4H-SiC in P63mc, Pt on Si's site, 4H polytype, charge +1, spin 1/2, on the hexagonal site of Si, about Cs symmetry, nucleus: C with 3 Si at 1.88 to 1.91 Å and 1 Pt at 2.01 Å, 2.01 Å from the atom with the most spin, mean of 2 alike by DD-PBE0 on HSE06 geometries => isotropic ¹³C hyperfine coupling constant 3.38 MHz, b(¹³C) (where A∥ = a + 2b) 7.94 MHz, Voronoi atomic spin population ρ 0.077 electrons
diamond (C), point defect Tc(C), charge +1, spin 1, about Td symmetry, nucleus: C with 4 C at 1.53 to 1.55 Å, 4.39 Å from the atom with the most spin, mean of 12 alike by DD-PBE0 on HSE06 geometries => isotropic ¹³C hyperfine coupling constant 0.25 MHz, b(¹³C) (where A∥ = a + 2b) 0.22 MHz, Voronoi atomic spin population ρ 0.000 electrons
hexagonal BN, Mg(B)-C(N), at the measured lattice, charge +1, spin 1/2, about Cs symmetry, nucleus: C with 2 B at 1.49 Å and 1 Mg at 2.10 Å, part of the defect, 2.69 Å from the atom with the most spin by r²SCAN on HSE06 geometries (remark: in a test radical the isotropic part was over 25% off the all-electron value) => isotropic ¹³C hyperfine coupling constant 25.4 MHz, b(¹³C) (where A∥ = a + 2b) -48.2 MHz